First-principles data

crystal & system & method & remark & effective coordination number (ECoN) of Ti & greatest distance of any Ti atom from its ideal site [Å] & greatest distance of any O atom from its ideal site [Å] \\
\hline
Mg-substituted rutile TiO$_{2}$ (8-f.u. supercell, 1 Mg_Ti, 1 oxygen vacancy) & (101) epilayer commensurately strained on RuO$_{2}$, most stable atomic arrangement identified, sp. gr. P1 & r2SCAN+rVV10 & not checked against measurements; for one orientation of the dopants & 5.5 & 0.39 & 0.19 \\